Calculated properties

With PBE, we obtain for As substituting for C (As_C) (site 1 of 6) in TaSiC2 (space group P3m1, no. 156) (1 in 24) a D(E) averaged from about 0.4 eV below to about 0.4 eV above E_F of 0.172 states/eV per atom.
With PBEsol, we obtain for ZnSnAsSb (space group R3m, no. 160) a D(E) averaged from about 0.4 eV below to about 0.4 eV above E_F of 0.089 states/eV per atom.